DFT results

HfNbC2 in Pmmn, orthorhombic by PET-OMAD-S (machine-learned potential) => energy of formation -0.9 eV per atom
Cd5SSe3Te in R3m, rhombohedral by SCAN => calculated band gap 0.3 eV
Ba3Pd3Zn3Ga2Si in Cm, monoclinic by optPBE-vdW => energy of formation -0.5 eV per atom
ZrCu2Cd in Fm-3m, cubic, on the lattice of ZrCu2Ga by rMS-RPBEl => density of states within about 0.2 eV of the Fermi level 0.324 states/eV per atom, mean Fermi velocity 5.892 10⁵ m/s